Computed values

r2SCAN+rVV10 predicts that Ba4AgHgGeAs (P4/mmm, no. 123) has a ΔEf of -0.76 eV atom⁻¹.

r2SCAN with independent particles and HSE06's gap, at long wavelengths predicts that Sr3Cu2O6 (Cmmm) has a static birefringence Δn (IPA) of 0.670 and an index of refraction n(λ → ∞) at the independent-particle level of 2.27.